First-principles data

trigonal SnNbAsO6 [P312] / MACE-MPA-0 (machine-learned potential) (remark: without LO-TO splitting) / ω_max(Γ): 682 1/cm
tetragonal Pt5Au [P4/mmm], 5 GPa / r2SCAN / average DOS within approximately ±0.2 eV of the Fermi level: 1.392 states/eV per atom
monoclinic Hf2ZrS2TeSe3 [Cm] / LDA / average DOS within approximately ±0.4 eV of the Fermi level: 0.170 states/eV per atom
rhombohedral BaRh2In [R-3m] / PET-OMAD-S (machine-learned potential) / elastic stiffness constant C44: 13.72 GPa / ν (Hill average): 0.308 / longitudinal wave speed c_L in a polycrystal: 3.698 km/s / polycrystalline shear wave velocity: 1.946 km/s / Debye characteristic temperature from elastic data: 221.2 K
rhombohedral CdSc2O [R3m], same cell size and shape as MgSc2O / PBEsol / average nearest-neighbor distance: 2.453 angstrom / average Cd-site bond length (12 nearest neighbors): 3.197 angstrom
BaRu2GeP [I4mm] / SCAN / V/N: 20.3 Å3/atom
1T-NbSe2 [P-3m1] / r²SCAN+D3(BJ) / average DOS within approximately ±0.2 eV of the Fermi level: 0.599 states/eV per atom / Fermi-surface average of v_F: 4.557 10⁵ m/s
orthorhombic ordered Sc0.5In0.25Al0.25N [Cmmm], (100)-plane biaxial strain: -2% / r2SCAN / distance from Sc to its farthest first-shell neighbor: 2.211 angstrom / strain component in the direction normal to (100): 1.033 %
hexagonal BaPdO3 [P6_322] / SevenNet-l3i5 (machine-learned potential) (remark: without LO-TO splitting) / ω_max(Γ): 552 1/cm
monoclinic Ca3Pb6BiSb2 [C2/m], same cell size and shape as Ca3In6BiSb2 / r2SCAN (remark: without LO-TO splitting) / ω_max(Γ): 191 1/cm
tetragonal GaVO4 (gallium vanadate) [I4_1/amd], same cell size and shape as ScVO4 / DD-RSH-CAM / calculated band gap: 4.85 eV
hexagonal hafnium diboride, uniaxial strain ∥ [11-20]: +1.5% / PBEsol (remark: without LO-TO splitting) / ω_max(Γ): 817 1/cm